Calculated properties

At the HSE06 level, an H interstitial near where Al2O3 meets the (0001) face of Al0.25Ga0.75N (1.4 Å into the amorphous Al2O3 from interface 1, the Ga face, (0001), of Al0.25Ga0.75N against Al2O3, bonded to 1 H at charge +1, bonded to 1 Al + 1 Ga at charge -1) (remark: one site in one model; shallow levels aren't counted; the defect moves or rebonds away from this site; its depth differs with its charge) shows a stable charge state at the VBM of Al0.25Ga0.75N of 1 e and a stable defect charge state at EF = EC of Al0.25Ga0.75N of -1 e.